HgCd2PbSe4 [Fmm2] | GLLB-SC | calculated band-gap energy 1.90 eV